Calculated properties

| Compound | Case | Method | Remark | Thermochemical threshold energy at 0 K [eV] |
|---|---|---|---|---|
| gas-phase dissociative ionization e⁻ + TiCpCl → TiCl⁺ + Cp + 2 e⁻ | - | CCSD(T)//ωB97X-D3(BJ) | not checked against measurements | 11.89 |
| the gas-phase dissociative ionization e⁻ + HOCH2CH2OH → HOCH2CH2O + H⁺ + 2 e⁻ | parent molecule: ethylene glycol | ωB97M-V//ωB97X-D3(BJ) | - | 17.84 |
| electron-impact cracking of InBrI gas to InI⁺ + Br + 2e⁻ | - | PBE0-D3(BJ)//ωB97X-D3(BJ) | not checked against measurements | 10.35 |
| gas-phase DEA reaction SbF2 + e⁻ → SbF⁻ + F | - | r2SCAN-D4//ωB97X-D3(BJ) | not checked against measurements | 3.30 |
| gas-phase dissociative ionization e⁻ + MoMeCl4 → MoCl4 + CH3⁺ + 2 e⁻ | - | ωB97M-V//ωB97X-D3(BJ) | not checked against measurements | 10.65 |
| gas-phase dissociative ionization e⁻ + MoMe → Mo + CH3⁺ + 2 e⁻ | - | r2SCAN-D4//ωB97X-D3(BJ) | not checked against measurements | 12.10 |
| the gas-phase dissociative electron attachment e⁻ + SnH3(SiH3) → SnH3⁻ + SiH3 | - | r2SCAN-D4//ωB97X-D3(BJ) | not checked against measurements | 0.80 |
| gas-phase ion-pair formation e⁻ + SiMe3(OMe) → SiMe2(OMe)⁺ + CH3⁻ + e⁻ | - | r2SCAN-D4//ωB97X-D3(BJ) | not checked against measurements | 9.86 |
| the gas-phase dissociative electron attachment e⁻ + SbBr2 → SbBr⁻ + Br | - | ωB97M-V//ωB97X-D3(BJ) | not checked against measurements | 0.97 |
| gas-phase ion-pair process e⁻ + HNCO → CO⁺ + NH⁻ + e⁻ | parent molecule: isocyanic acid | PBE0-D3(BJ)//ωB97X-D3(BJ) | not checked against measurements | 17.80 |
| Cl⁻ formation via the gas-phase ion-pair process SCl + e → Cl⁻ + S⁺ + e | - | PBE0-D3(BJ)//ωB97X-D3(BJ) | not checked against measurements | 9.92 |
| gas-phase dissociative ionization e⁻ + MoCp(allyl)(CO) → MoCp(CO)⁺ + allyl + 2 e⁻ | - | r2SCAN-D4//ωB97X-D3(BJ) | not checked against measurements; a ground state's spin is unsure | 9.69 |
| gas-phase dissociative electron attachment e⁻ + InCl2(NHtBu) → InCl(NHtBu)⁻ + Cl | - | ωB97M-V//ωB97X-D3(BJ) | not checked against measurements | 1.28 |
| electron-impact cracking of WF2(OH) gas to WF(OH)⁺ + F + 2e⁻ | - | PBE0-D3(BJ)//ωB97X-D3(BJ) | not checked against measurements; a ground state's spin is unsure | 12.95 |
| the gas-phase ion-pair formation e⁻ + CrMe2 → CrMe⁺ + CH3⁻ + e⁻ | - | CCSD(T)//ωB97X-D3(BJ) | not checked against measurements | 9.31 |
| gas-phase dissociative ionization e⁻ + SH(NEtMe) → S(NEtMe)⁺ + H + 2 e⁻ | - | CCSD(T)//ωB97X-D3(BJ) | not checked against measurements | 10.43 |
| gas-phase dissociative ionization e⁻ + InMe2(StBu) → InMe2⁺ + StBu + 2 e⁻ | - | ωB97M-V//ωB97X-D3(BJ) | not checked against measurements | 9.04 |
| gas-phase ion-pair formation e⁻ + 2-C5F8 → CF3CCCF2CF2⁺ + F⁻ + e⁻ | parent molecule: octafluoro-2-pentyne | ωB97M-V//ωB97X-D3(BJ) | not checked against measurements | 10.86 |
| gas-phase dissociative ionization e⁻ + CoCl2(NMe3) → CoCl(NMe3)⁺ + Cl + 2 e⁻ | - | ωB97M-V//ωB97X-D3(BJ) | not checked against measurements | 10.79 |
| formation of the GeH(OH)2⁺/H⁻ ion pair in electron collisions with free GeH2(OH)2 molecules | - | CCSD(T)//ωB97X-D3(BJ) | not checked against measurements | 10.27 |
| gas-phase dissociative ionization e⁻ + CH2FCH=CH2 → C2H3⁺ + CH2F + 2 e⁻ | parent molecule: 3-fluoropropene | PBE0-D3(BJ)//ωB97X-D3(BJ) | - | 12.92 |
| the gas-phase ion-pair formation e⁻ + InCl2(OMe) → InCl(OMe)⁺ + Cl⁻ + e⁻ | - | ωB97M-V//ωB97X-D3(BJ) | not checked against measurements | 7.92 |
| gas-phase dissociative ionization e⁻ + Mo(EtCp)H2 → Mo(EtCp)H + H⁺ + 2 e⁻ | - | ωB97M-V//ωB97X-D3(BJ) | not checked against measurements; a ground state's spin is unsure | 16.30 |
| CO⁺ + RuBr(CO)3 + 2e⁻ fragmentation channel of gas-phase RuBr(CO)4 under electron impact | - | ωB97M-V//ωB97X-D3(BJ) | not checked against measurements | 15.13 |